{"formula": "a free-standing (001) film of 6 cation layers cut from tetragonal (P42/nmc) ZrO2", "case": "indexed on a 3.6 × 3.6 × 5.2 Å cell, bare", "xc": "one-shot HSE06 on r²SCAN+rVV10 orbitals and geometries", "remark": "this method missed its lab check; the k-mesh can miss a band edge", "ionisation energy from the bulk band edge (mean of both faces) [eV]": 8.84}
{"formula": "bare W(110)", "case": "reaction Hf(NMe2)4 → C8H23HfN4* + H* (by C-H scission; Hf(NMe2)4 = tetrakis(dimethylamido)hafnium) at a full inhibitor layer of ethanol (bound by EtOH → C2H5O* + ½ H2; 6.7 per nm²), 1.48 nm² cell", "xc": "optB88-vdW//r²SCAN+rVV10", "remark": "not checked against measurements; an unconfirmed saddle; the inhibitors move aside, over an unknown barrier", "saddle-point energy relative to the isolated reactants [eV]": 1.46, "activation barrier relative to the adsorbed state [eV]": 2.38, "inhibitor-induced shift in transition-state energy (inhibited minus uninhibited surface, each at its best site) [eV]": 4.38}
{"formula": "dissociative ionization of gas-phase SiBr2 by electron impact to give SiBr⁺ + Br + 2e⁻", "xc": "r²SCAN-D4//ωB97X-D3(BJ)", "remark": "not checked against measurements", "thermochemical onset at 0 K [eV]": 11.15}
{"formula": "monoclinic IGZO", "sg": "#10", "case": "Os_Ga, Ga and Zn ordered in rows, charge +2, spin 1/2, about Cs symmetry, nucleus: In with 6 O at 2.13 to 2.26 Å, 3.68 Å from the atom with the most spin, mean of 2 alike", "xc": "HSE06 hybrid DFT", "remark": "the isotropic part lacks core polarization", "smallest-magnitude principal value of the ¹¹⁵In hyperfine tensor [MHz]": 14.0, "principal ¹¹⁵In hyperfine coupling constant of intermediate magnitude [MHz]": 14.3, "principal ¹¹⁵In hyperfine coupling constant of largest magnitude [MHz]": 22.4}
{"formula": "amorphous multicomponent oxide with In, Ga and Zn cations in a mole ratio of 1:2:1", "case": "In atom (neighbours O at 2.09, 2.14, 2.16, 2.18, 2.21 and 2.31 Å; nearest metal In at 3.16 Å; 4.62 Å from the defect) at an O vacancy (charge +1; the missing O was bonded to 1 In, 2 Ga and 1 Zn; nearest metals Ga at 1.8 Å, In at 1.9 Å, Ga at 2.5 Å, Zn at 2.6 Å and Ga at 3.8 Å)", "xc": "HSE06 on r²SCAN geometries", "remark": "a learned potential made the glass; this form is never the stable one in HSE06", "integrated s spin density within the atom's PAW sphere [electrons]": 0.003, "spin-up minus spin-down p occupancy of the atom's PAW sphere [electrons]": 0.002, "d component of the site-projected spin magnetisation (PAW sphere) [electrons]": 0.001}
{"formula": "SiH2OC(CF3)(CHC(CF3)(O))* → SiHOC(CF3)(CHC(CF3)(O))* + H* on Ru(0001)", "xc": "RPBE//rev-vdW-DF2", "reaction barrier measured from the adsorbed reactant [eV]": 0.06}
{"formula": "sinoite (disilicon dinitride oxide)", "case": "v_Si, spin-polarized, total moment 0 μB at charge state -2 and 1 μB at charge state -3, not the lowest-energy structure but a metastable one at charge state -2", "xc": "r²SCAN + one-dimensional multiphonon theory with HSE06 coupling", "remark": "a lower electronic state was found; one vibration describes it poorly; the repulsion is overstated; such values missed their lab check badly, and real capture can be far faster", "σ_n (direct multiphonon, 300 K, q = -2) [cm²]": 5.8e-24}
{"formula": "Cl-terminated α-cristobalite SiO2(101) (4.9 Cl/nm²)", "case": "reaction aniline → NHPh* + H* (by N-H scission, opening one of the surface's Si-O bonds), simulation cell cross-section 1.63 nm²", "xc": "optB88-vdW//r²SCAN+rVV10", "remark": "not checked against measurements", "reaction energy from the separated reactants to the adsorbed products [eV]": 0.62}
{"formula": "Lu-substituted Al0.75Sc0.25N in the rocksalt structure (Lu cation-site fraction 2.08%)", "case": "no applied stress, one SQS realization with cell contents Al35Sc12LuN48", "xc": "HSE06 on r²SCAN+rVV10 geometries", "remark": "not checked against measurements", "ΔE_VBM with respect to the wurtzite phase (aligned at anion sites) [eV]": 1.21, "ΔCBM vs. wurtzite, anion alignment [eV]": -0.88}
{"formula": "amorphous In-Ga-Zn oxide (In:Ga:Zn = 1:3:2)", "case": "O atom (bonded to 2 In, 1 Ga and 1 Zn at 1.89 to 2.30 Å), defect-free, quenched sample 4", "xc": "r2SCAN meta-GGA", "remark": "such values missed their lab check; a learned potential made the glass; the sign means little, as η is near 1", "NQCC C_Q for ¹⁷O [MHz]": -2.34, "asymmetry parameter η of the electric field gradient tensor": 0.98}
{"formula": "the gas-phase reaction LaCp2(iPr) → LaCp2 + iPr", "xc": "PBE0-D3(BJ)", "La-C internuclear distance to the outgoing ligand in the undissociated reactant [angstrom]": 2.474, "overall Wiberg-Mayer bond order between the leaving ligand and the rest of the complex": 0.75, "relaxed force constant of the cleaved bond, before cleavage [N/m]": 127, "net Bader charge on the leaving group in the reactant [e]": -0.56, "vertical electronic dissociation energy (unrelaxed fragments) [kJ/mol]": 267}
{"formula": "amorphous In-Ga-Zn oxide (In:Ga:Zn = 4:2:3)", "case": "O atom (bonded to 2 In, 1 Ga and 1 Zn; 3.75 Å from the defect) at interstitial H (charge -1; as H on metal; nearest metals In at 1.8 Å, Zn at 1.8 Å, Ga at 2.8 Å, In at 2.9 Å and Zn at 3.0 Å)", "xc": "r2SCAN meta-GGA", "remark": "not checked against measurements; a learned potential made the glass; usually not the lowest form at this charge; without the cell's charged background, about 0.2 eV higher per unit of positive charge; with the core hole its sign may differ", "initial-state oxygen 1s core-electron binding energy minus its mean value in the film without defects [eV]": -0.24, "initial-state chemical shift of the O 1s XPS binding energy from the same atom's defect-free value [eV]": -0.30}
{"formula": "decomposition of the PH adsorbate to H and P adatoms on mixed Ni/Si-terminated NiSi(111)", "xc": "RPBE//rev-vdW-DF2", "reaction barrier measured from the adsorbed reactant [eV]": 0.24}
{"formula": "gas-phase reaction SiH2(NHtBu)2 → SiH(NHtBu)2 + H", "xc": "a collision-limit estimate on CCSD(T)//PBE0-D3(BJ)", "remark": "not checked against measurements", "upper bound on log10(k∞/s⁻¹) at 200 °C": -26.4, "upper bound on log10(k∞/s⁻¹) at 300 °C": -18.8, "upper bound on log10(k∞/s⁻¹) at 400 °C": -13.4}
{"formula": "reaction Mo(CH2CHCH2)Cp(CO)2* → Mo(CH2CHCH2)Cp(CO)* + CO* on Mo(110) precovered with 2.9 CH2CHCH2 per nm²", "case": "cell cross-section 1.75 nm^2", "xc": "r²SCAN+rVV10//rev-vdW-DF2", "remark": "the same calculation in rev-vdW-DF2 missed its lab check on clean surfaces' barriers; the layer rearranges into a higher form than its reference, and a lower one may exist; an adsorbed state may be short-lived; the search may have missed a lower arrangement of the layer; only an estimate, as no saddle converged", "reaction barrier measured from the adsorbed reactant [eV]": 0.47}
{"formula": "hydrogen-free a-SiOC containing 9 at.% carbon (Si42C10O64 cell)", "case": "one HCl molecule, passing through a ring of 7 Si and 7 O at one periodic cell's bottleneck, centred 2.33 Å from the nearest atom of the undisturbed structure, closest contact 2.19 Å between H of the gas and O of the glass", "xc": "r²SCAN+rVV10", "remark": "the glass is a bond-switching model; for the intact gas, which may also react with the glass", "diffusion jump length λ [angstrom]": 7.5, "maximum host-atom displacement between the endpoints of the migration step [angstrom]": 0.2, "E_TS − E(shallower site) for that single hop at coarser settings [eV]": 1.11, "barrier height of that single hop above the lower of its two minima, at coarser numerical settings [eV]": 1.53}